Calculated properties

r2SCAN gives an O atom (bonded to 1 Ga and 3 Zn; 2.97 Å from the defect) at an O vacancy holding one H (charge -1; as H on metal; the missing O was bonded to 2 Ga and 1 Zn; nearest metals Ga at 1.8 Å, Ga at 1.9 Å, Zn at 2.4 Å, Zn at 3.1 Å and Zn at 3.3 Å) in low-density a-InGaZnO<sub>4</sub> (ρ = 5.24 g/cm³) (remark: not checked against measurements; a learned potential made the glass; metals trap two of the electrons, and in HSE06 such forms are almost never as stable as charge +1; without the cell's charged background, about 0.2 eV higher per unit of positive charge; with the core hole its sign may differ) an O 1s XPS binding energy shift (initial-state approximation) referenced to the mean of all O sites in the defect-free film of 0.07 eV and a change in the atom's initial-state O 1s binding energy on introducing the defect of 0.20 eV.